Calculated properties

compound; space group; system; functional; defect formation enthalpy ΔHf [eV]
Pt2SnBi; P-6m2; neutral Bi-on-Pt antisite, 32-atom cell, from the pure elements; r2SCAN+D3(BJ); 2.9